Computed values

Mn3Rb2Te4 (space group Ccce) | r²SCAN+rVV10 | density 4.76 g/cm³ | energy above competing phases -61 meV/atom | cohesive energy 3.36 eV/atom